cubic Rb4NaNi3F12 (Im-3m) by r²SCAN+U -> field gradient Vzz (Rb) 0.86 ×10²¹ V/m², field gradient's asymmetry (Rb) 0.87, quadrupole coupling size (Rb) 2.77 MHz, highest NQR line (Rb) 1.55 MHz, field gradient Vzz (Na) 0.34 ×10²¹ V/m², field gradient's asymmetry (Na) 0.00